Transverse speed of sound: theory against experiment

### normal spinel Fe2TiO4
| source | value | notes |
|---|---|---|
| experiment | 2.33 km/s | spinel, polycrystal |
| PET-OMat-S (machine-learned potential) | 2.811 km/s | calculated |
| PBEsol | 3.227 km/s | calculated |

### scheelite-type CaMoO4
| source | value | notes |
|---|---|---|
| experiment | 3.06 km/s | 293 K, Hill average from single-crystal elastic constants |
| experiment | 3.066 km/s | tetragonal, single crystal, 298 K, Hill average of single-crystal constants, adiabatic, ultrasonic pulse |
| r2SCAN | 3.111 km/s | calculated |
| vdW-DF-cx | 3.017 km/s | calculated |
| PBEsol | 2.905 km/s | calculated |
| PET-OMat-S (machine-learned potential) | 2.784 km/s | calculated |
| PET-OMAD-S (machine-learned potential) | 2.847 km/s | calculated |

### hcp Dy (P63/mmc)
| source | value | notes |
|---|---|---|
| experiment | 1720 m/s, or 1.72 km/s | - |
| r2SCAN | 1.88 km/s | calculated |
| revTPSS | 1.73 km/s | calculated |
| BLYP | 1.66 km/s | calculated |
| LDA | 1.66 km/s | calculated |
| revPBE | 1.79 km/s | calculated |

### hcp Os
| source | value | notes |
|---|---|---|
| experiment | 3340 m/s, or 3.34 km/s | hcp |
| r²SCAN+D4 | 3.55 km/s | calculated |
| vdW-DF2 | 3.19 km/s | calculated |
| optB88-vdW | 3.38 km/s | calculated |
| MACE-MPA-0 (machine-learned potential) | 3.651 km/s | calculated |
| rev-vdW-DF2 | 3.46 km/s | calculated |